First-principles data

crystal & symmetry & functional & energy above the convex hull [meV per atom] & E_coh per atom [eV atom⁻¹] & calculated density [g/cc] \\
\hline
SrEuH2Br2 & P4mm & r2SCAN meta-GGA & 2 & 3.47 & 5.22 \\